DFT results

Si-rich a-SiN:H with 13 at.% H (Si52N56H16 model), reaction Si-N + HBr → Si-Br + H-N of one molecule with one Si-N bond, site-averaged over 3 representative bonds / PBE0-D3(BJ) on r2SCAN+rVV10 geometries (remark: the same calculation in r2SCAN+rVV10 missed its lab check on reaction energies; the glass is a bond-switching model; many such bonds gave no path; at some sites the attacked bond doesn't fully break) / ΔrE relative to the infinitely separated molecule and glass, negative if exoergic: -0.18 eV
CH3NH2(ads) → CH3NH(ads) + H(ads) on the Pt(111) surface / r2SCAN+rVV10//rev-vdW-DF2 (remark: not checked against measurements) / reaction energy at infinite separation of the adsorbed species: 0.44 eV
the reaction vtms* → Si(CH3)2(CHCH2)* + CH3* on Al/Cu-terminated η2-CuAl(001) (axes b < c < a), vtms: vinyltrimethylsilane, SiC5H12 / RPBE//rev-vdW-DF2 (remark: not checked against measurements) / reaction energy at infinite separation of the adsorbed species: -0.03 eV
cleavage of hydrogen from surface-bound AlHCl2, with AlCl2 and H both staying adsorbed, on NiAl(100) terminated by aluminum / optB88-vdW//rev-vdW-DF2 (remark: this method puts whole depositions too far uphill) / reaction energy at infinite separation of the adsorbed species: 0.03 eV